First-principles data

Compound	Space group	Functional	Remark	E_f [eV atom⁻¹]
ScHf5 intermetallic	P-62m	DFT (PBEsol)	-	-0.02
potassium lanthanum lead fluoride KLaPbF6	P3	DFT (PBEsol)	-	-3.27
C2SiTa	Pmn21	hybrid DFT (HSE06)	doubtful: it includes the strain energy of another functional's geometry	0.04
Cd5S2Se2Te	I-4m2	PET-OMat-S (machine-learned potential)	-	-0.59
rubidium magnesium phosphide Rb4MgP2	R-3m	BEEF-vdW	-	-0.34
CLaRh2Si2	I4/mmm	DFT (r2SCAN)	-	-0.93
PdBi2	Pa-3	SCAN	doubtful: it includes the strain energy of another functional's geometry	-0.19
zirconium titanium nitride ZrTiN2	Pmmn	optB88-vdW	doubtful: it includes the strain energy of another functional's geometry	-2.14
Ga5P4Sb	I-4	PET-OMat-S (machine-learned potential)	-	-0.34
Br3Cu2IK6	C2	hybrid DFT (HSE06)	-	-1.07
Cs2HfCl4Br2	I4/mmm	r2SCAN+D3(BJ)-ATM	-	-2.30
CaGeP2	I-42d	DFT (r2SCAN)	-	-0.63
SnPbCd2SeTe3	Pm	DFT (PBEsol)	-	-0.32
VWIrCu intermetallic	Pmmm	PET-OMat-S (machine-learned potential)	-	-0.08
VPt2Ga	Fm-3m	DFT (LDA)	-	-0.37
tin arsenide SnAs	C2/m	PET-OMat-S (machine-learned potential)	doubtful: it includes the strain energy of another functional's geometry	-0.04
AsB3InN3	P3m1	PET-OMAD-S (machine-learned potential)	-	-0.07
zirconium platinum silicide Zr6PtSi2	P-62m	mBEEF	-	-0.75
AsCaGeRu2	I4mm	optB86b-vdW	-	-0.57
MgScInAl	Pmmm	PET-OMat-S (machine-learned potential)	-	-0.33
MgPtCuTl intermetallic	F-43m	hybrid DFT (HSE06)	-	-0.31
SrMgPd2 intermetallic	R-3m	DFT (r2SCAN)	-	-0.60
Ba2Sc2AsP	Imma	r2SCAN+rVV10	-	-1.11
Hf3Au	Pm-3n	PET-OMAD-S (machine-learned potential)	-	-0.32